1. YSF (space group P63mc): PBEsol, at the ground state's structure estimated energy separation from the Ce³⁺ 5d state to the conduction band minimum 0.35 eV
2. LuCoSi3 (space group I4mm): r2SCAN atomic volume 15 Å3/atom
3. Ca(OCN)2 (space group Fdd2): r2SCAN calculated E_gap 5.7 eV
4. LiIr2Zn (space group P-3m1): r2SCAN atomic volume 14 Å3/atom
5. intermetallic CeIr₂Be₂ (space group I4/mmm): r2SCAN formation energy -0.6 eV atom⁻¹
6. magnesium aluminum selenide (MgAl₂Se₄) (space group R-3m), (0001) face: r2SCAN+rVV10 valence band maximum below the vacuum level 5.2 eV
7. Cs2LiScI6 (space group P-3m1): r2SCAN+rVV10 atomic volume 40 Å3/atom
8. ytterbium copper carbide (YbCuC) (space group C2/m): r2SCAN+rVV10 net magnetization 0.0 μB/atom
9. wurtzite gallium(III) nitride (space group P6₃mc): r2SCAN bulk modulus B 197 GPa; vs measured: bulk modulus = 204 GPa (300 K)
10. hafnium nitride (Hf₈N₉) (space group R-3m), (0001) face: r2SCAN E_vac − E_F 5.9 eV
11. barium uranium oxide (Ba₂UO₅) (space group Pnma): r2SCAN calculated lowest direct bandgap 2.25 eV
12. Y₂PBr₂ (space group R-3m): rev-vdW-DF2 atomic volume 27 Å3/atom